Calculations on a Zn atom (bonded to 4 O; 3.40 Å from the defect) (the lower in shift of 2 such) at interstitial H (charge -1; as a hydroxyl; nearest metals Zn at 2.4 Å, Zn at 2.4 Å, Ga at 2.7 Å, In at 3.0 Å and Zn at 3.4 Å) in a-InGaZnO₄ at a low density of 5.24 g/cm³ with r2SCAN meta-GGA (remark: not checked against measurements; a learned potential made the glass; metals trap two of the electrons, and in HSE06 such forms are almost never as stable as charge +1; includes a lasting rearrangement of the glass; without the cell's charged background, about 0.2 eV higher per unit of positive charge; with the core hole its sign may differ) yield a Zn 1s binding energy shift in the initial-state approximation, relative to the Zn mean in the pristine film of -0.29 eV and an initial-state contribution to the Zn 1s binding energy shift, referenced to the same atom with no defect present of -0.21 eV.